Calculated properties

compound, system, theory, Ir-H bond distance [angstrom], shortest Ir–Ir bond [angstrom], maximum Ir–Ir bond length [angstrom]
Ir(111) with a quarter monolayer of O adsorbed at fcc hollows in a (2×2) pattern, "surface Ir atom (bonded to H and 9 Ir; 1.2 Å below the adsorbate-free surface's top heavy atom; one of 2 alike) beside intact adsorbed HfCp(NMe2)3, surface coverage 0.98 nm⁻²", r²SCAN+rVV10, 1.74, 2.70, 2.73